First-principles data

Compound & Space group & System & Functional & Remark & Result \\
\hline
Sn$_{2}$ZrF$_{8}$ & C2/m, monoclinic & - & LDA & - & hole effective mass (harmonic mean over directions) 1.024 m_e \\
BaSrMgMoO6 & F-43m & at 10 GPa & DD-r2SCANH & - & calculated direct band gap 4.342 eV \\
Ba4O3 & P-43m & - & r²SCAN & - & a 6.057 Å; mass density 4.463 g/cc; mean nearest-neighbour distance 2.568 Å \\
ordered Mg$_{0.5}$Cd$_{0.5}$Se & R3m, rhombohedral & uniaxial strain ε = -1.2% along [0001] & HSE06 & - & calculated VBM–CBM gap 2.32 eV \\
CaPdCuZn & R3m, rhombohedral & - & vdW-DF & - & mean atomic volume 20.6 Å^3/atom \\
BeZnSe$_{2}$ & Pmc2$_{1}$, orthorhombic & - & HSE06 & - & calculated direct band gap 3.490 eV \\
TaS & I4$_{1}$md, tetragonal & - & HSE06 & - & lowest ω$_{opt}$(Γ) (< 0 if imaginary) 115.8 cm^-1 \\
2H delafossite AuAlO$_{2}$ & - & - & GGA-PBEsol & - & E$_{f}$ -1.94 eV per atom \\
InGa$_{5}$Sb$_{6}$ & R3, rhombohedral & +1% biaxial strain parallel to (0001) & GGA-PBEsol & without LO-TO splitting & maximum zone-center phonon frequency (no LO-TO splitting) 211 cm^-1 \\
Ti2MoAl5 & Pmmm & - & HSE06 & - & lowest ω$_{opt}$(Γ) (< 0 if imaginary) 162.5 cm^-1 \\
Zr$_{2}$Cd & I4/mmm, tetragonal & - & SG4 & - & mean atomic volume 21.5 Å^3/atom \\
WRu$_{2}$In & P4/mmm, tetragonal & - & HSE06 & - & bulk modulus B$_{0}$ 184 GPa \\
InAl2PAs2 & I-4m2 & at 3 GPa & DSH & - & calculated VBM–CBM gap 2.07 eV \\
Hg$_{3}$SSe$_{2}$ & P3m1, trigonal & uniaxial strain ε = -1.6% along [11$\bar{2}$0] & PET-MAD-S 1.6 (machine-learned potential) & - & mean atomic volume 28.4 Å^3/atom \\
CdSiN$_{2}$ & I$\bar{4}$2d, tetragonal & P = 10 GPa & HSE06 & - & calculated VBM–CBM gap 3.31 eV \\
Ca$_{2}$SeH$_{2}$ & I4/mmm, tetragonal & - & BEEF-vdW & - & calculated direct band gap 2.372 eV \\
HgSbP & Cm & - & r²SCAN & doubtful: it includes the strain energy of another functional's geometry & E$_{f}$ 0.11 eV per atom \\
ordered Mg$_{0.5}$Zn$_{0.5}$O & R3m, rhombohedral & - & PET-OMAD-S (machine-learned potential) & - & mean atomic volume 11.9 Å^3/atom \\
Ga$_{7}$P$_{4}$As$_{3}$ & R3m, rhombohedral & - & r²SCAN & doubtful & electron band mass 0.16 m_e \\
In$_{3}$NAs$_{2}$ & P3m1, trigonal & uniaxial strain ε = +3% along [0001] & GGA-PBEsol & - & mean atomic volume 23.9 Å^3/atom \\
Hg$_{3}$Sb$_{2}$BrCl & P1, triclinic & - & HSE06+D3(BJ) & - & hole effective mass (harmonic mean over directions) 0.156 m_e \\
ordered Si$_{0.5}$Sn$_{0.5}$ & P6$_{3}$mc, hexagonal & - & GGA-PBEsol & - & lowest ω$_{opt}$(Γ) (< 0 if imaginary) 28.47 cm^-1 \\
AlB2N3 & Imm2 & - & HSE06 & - & calculated VBM–CBM gap 4.49 eV \\
Ti2RuZn & P4/mmm & -2% uniaxial strain along [001] & r²SCAN & without LO-TO splitting & maximum zone-center phonon frequency (no LO-TO splitting) 319 cm^-1 \\